Calculated properties

amorphous In2O3, In atom (bonded to 6 O; 3.70 Å from the defect) at interstitial H (charge +1; as a hydroxyl; nearest metals In at 2.6 Å, In at 2.7 Å, In at 2.7 Å, In at 2.9 Å and In at 2.9 Å)
functional: r²SCAN
remark: such values missed their lab check, which had only other elements; a learned potential made the glass; the sign means little, as η is near 1
¹¹⁵In C_Q: 121 MHz
η$_{Q}$: 0.96